An In atom (bonded to 4 O; to 5 O without the defect; 2.56 Å from the defect) at an O vacancy holding one H (charge -1; as H on metal; the missing O was bonded to 4 In; nearest metals In at 1.7 Å, In at 1.9 Å, In at 2.6 Å, In at 2.6 Å and In at 4.0 Å) in amorphous In-Ga-Zn oxide (In:Ga:Zn = 10:1:1) was studied in r2SCAN (remark: such values missed their lab check, which had only other elements; a learned potential made the glass; it may ionize in a larger cell; metals trap two of the electrons, and in HSE06 such forms are almost never as stable as charge +1; the sign means little, as η is near 1), where its C_Q(¹¹⁵In) equals 237 MHz and its asymmetry parameter η of the electric field gradient tensor equals 0.90.
An In atom (bonded to 6 O; 3.76 Å from the defect) at an O vacancy holding two H (charge 0; as two H on metals; the missing O was bonded to 2 In, 1 Ga and 1 Zn; nearest metals In at 2.0 Å, In at 2.2 Å, Ga at 2.3 Å, Zn at 2.8 Å and Ga at 3.3 Å) in non-crystalline In–Ga–Zn oxide with [In]:[Ga]:[Zn] = 3:1:2 was studied in r2SCAN (remark: such values missed their lab check, which had only other elements; a learned potential made the glass; includes a lasting rearrangement of the glass), where its C_Q(¹¹⁵In) equals -301 MHz and its asymmetry parameter η of the electric field gradient tensor equals 0.71.
Within r2SCAN, an In atom (bonded to 5 O; to 6 O without the defect; 3.64 Å from the defect) at interstitial H (charge -1; as H on metal; nearest metals In at 1.8 Å, Zn at 2.0 Å, In at 2.6 Å, Ga at 3.0 Å and Ga at 3.2 Å) in non-crystalline In–Ga–Zn oxide with [In]:[Ga]:[Zn] = 4:1:1 (remark: such values missed their lab check, which had only other elements; a learned potential made the glass; usually not the lowest form at this charge) is found to have a C_Q(¹¹⁵In) of 204 MHz and an asymmetry parameter η of the electric field gradient tensor of 0.27.
Within r²SCAN with semicore states, an In atom (bonded to 5 O at 2.11 to 2.19 Å) in amorphous indium-gallium oxide (3:1 In:Ga) (defect-free, quenched sample 6) (remark: such values missed their lab check, which had only other elements; a learned potential made the glass) is found to have a C_Q(¹¹⁵In) of 282 MHz.